{"compound": "LuScAg4O8", "space_group": "I-4, No. 82", "method": "SevenNet-0 (machine-learned potential)", "bulk modulus B0 [GPa]": 128}
{"compound": "Cd2HgS3", "space_group": "Cmc21", "method": "DFT-PBEsol", "bulk modulus B0 [GPa]": 61}
{"compound": "Hg2Zn2S2TeSe", "space_group": "Cm, No. 8", "method": "Stillinger-Weber (force field)", "bulk modulus B0 [GPa]": 70}
{"compound": "HfZrMoIr", "space_group": "F-43m", "method": "MACE-MPA-0 (machine-learned potential)", "bulk modulus B0 [GPa]": 218}